First-principles data

Task: estimate the HSE result for the As(O) defect in monoclinic HfO2 (space group P21/c) (charge +2, spin 1/2, on the O site with 3 Hf at a mean 2.08 Å, about C1 symmetry, nucleus: Hf with 6 O at 2.04 to 2.19 Å and 1 As at 2.56 Å, 2.56 Å from the atom with the most spin) (remark: this charge is never the stable one; the isotropic part lacks core polarization).
Answer: isotropic component of the ¹⁷⁷Hf hyperfine tensor 17.6 MHz and dipolar ¹⁷⁷Hf hyperfine coupling constant T (A∥ = a_iso + 2T) 5.06 MHz

Task: estimate the r2SCAN+rVV10 result for P42/nmc tetragonal ZrO2, Ga on 6.25% of cation sites, compensating O vacancies on 1.56% of O sites (clamped to the polar phase's (111) plane at -1% biaxial strain, in its own lowest orientation, one quasi-random Zr30Ga2O63 cell) (remark: not checked against measurements).
Answer: ⟨ε_∞⟩ 5.01

Task: estimate the r2SCAN ΔSCF result for the Zn(i) defect in ZnGaInO4 (space group P2/m) (Ga and Zn ordered in rows, charge +2, on the In site with 6 O at 2.17 to 2.23 Å, atom: In with 4 O at 2.05 to 2.12 Å, 3 Zn at 2.47 to 2.95 Å and 1 Ga at 2.95 Å, part of the defect) (remark: such values missed their lab check, which had only other elements; metastable, as the same atoms form a lower defect).
Answer: In 3d core-level binding energy shift relative to the average over In sites in the perfect crystal 1.23 eV, initial-state In 3d binding-energy shift with respect to the In site average in the pristine crystal 1.48 eV and core-hole screening component of the In 3d XPS chemical shift with respect to the mean over indium sites in the defect-free crystal -0.25 eV

Q: What does rev-vdW-DF2 give for SiHF2 adsorbed on Mo(111)?
A: The net adsorbate charge (Bader partitioning of the electron density) is -0.85 e, the work function change upon adsorption at one adsorbate per 1.2 nm² is 0.24 eV and the maximum harmonic vibrational wavenumber of the adsorbate is 1425 cm-1.

Q: What does RPBE//r2SCAN+rVV10 give for the reaction O-H* + Si2H6 → O-SiH2(SiH3)* + H2 (first ligand exchange) on α-cristobalite SiO2(101) at a hydroxyl coverage of 4.9 nm⁻² (one OH per silanol Si) (1.63 nm² cell) (remark: not checked against measurements)?
A: The pre-reaction adsorption energy (negative = energetically favorable) is 0.25 eV, the ΔE_rxn (separated reactants → separated products) is -0.41 eV, the pre-desorption reaction energy E_rxn (vs. separated reactants) is -0.34 eV and the energy cost of releasing the product molecule from the surface into the gas phase is -0.07 eV.

Task: estimate the ωB97X-D3(BJ) result for the transition state of the gas-phase reaction Ru(cyclo[CHCHCHCHN])(EtCp) + Si(OH)(OSiH3)3 → Ru(EtCp)(OH) + Si(OSiH3)3(cyclo[NCHCHCHCH]) (singlet path; second reactant: a molecular model of a lone silanol; surface modeled: silica).
Answer: unsigned imaginary frequency ν_i 117 cm-1 and q_Hirshfeld (first reactant fragment) 0.30 e

Task: estimate the rev-vdW-DF2 result for Ru(dmbd)(CO)3 adsorbed on Ru(10-15) (dmbd: 2,3-dimethylbutadiene).
Answer: ΔZPE of adsorption -0.05 eV, net adsorbate charge (Bader partitioning of the electron density) -1.55 e, work function change upon adsorption at one adsorbate per 1.69 nm² -0.49 eV and maximum harmonic vibrational wavenumber of the adsorbate 3122 cm-1

Q: What does r²SCAN give for rock salt GaN with Si on 12.5% of the cation sites and compensating vacancies on 4.17% of the cation sites (stress-free, one quasi-random Ga40Si6N48 cell) (remark: the same calculation in r2SCAN+rVV10 missed its lab check)?
A: The relative energy (wurtzite phase = 0) is 841.2 meV per formula unit.

Q: What does r2SCAN+rVV10 give for the band of the Si-P stretch of PH2 bonded to Si (mixed with the motion of the slab's own bonds; one mode per cell) at the reacting site after the step PH3(g) → PH2* + H* (at the two atoms of one dimer (bare Si and bare Si)) on silicon (001) (clean, 2x1 reconstruction) (2.4 nm² cell) (remark: not checked against measurements; this method's intensities are noisy on Si and Ge, and weak ones by twofold or more; the product may have lower forms)?
A: The out-of-plane IR intensity per cell is 2.1 km/mol.